Computed values

DFT-PBEsol predicts that CdSbSnBr (Pmmn) (+1.5% uniaxial strain along [010], other dimensions held) has a density of states within about 0.2 eV of the Fermi energy of 0.280 states/eV per atom, a strain energy of 0.996 meV per atom and a uniaxial stress σ (positive in tension) of 0.826 GPa.
DFT-PBEsol predicts that silver gallium oxide (P3m1) (remark: doubtful) has a density of states within about 0.2 eV of the Fermi energy of 0.183 states/eV per atom.
DFT-PBE predicts that Hg1 Se1 Sn1 Te1 (Pm) (remark: doubtful) has a density of states within about 0.2 eV of the Fermi energy of 0.371 states/eV per atom and a mean carrier speed at the Fermi energy of 5.642 10⁵ m/s.
LAK gives K2PdPbO4 (I-4m2) (on the lattice of Ag2PdPbO4) a density of states within about 0.2 eV of the Fermi energy of 0.279 states/eV per atom.
DFT-PBEsol gives copper antimony ditelluride (R-3m) a density of states within about 0.2 eV of the Fermi energy of 0.339 states/eV per atom.
LDA (VWN) gives Pt1 Rh1 (R-3m) (-4.5% biaxial strain in the (10-10) plane, other dimensions held) a density of states within about 0.2 eV of the Fermi energy of 1.405 states/eV per atom and a mean carrier speed at the Fermi energy of 4.978 10⁵ m/s.
DFT-PBE gives B2 WMo (-0.75% biaxial strain in the (001) plane) a density of states within about 0.2 eV of the Fermi energy of 0.523 states/eV per atom, a strain energy of 3.447 meV per atom and a ⟨σ∥⟩ (tension positive) of -4.109 GPa.
MS2 predicts that ZrTiNb2N4 (R3m) (-2% biaxial strain in the (0001) plane) has a density of states within about 0.2 eV of the Fermi energy of 0.430 states/eV per atom.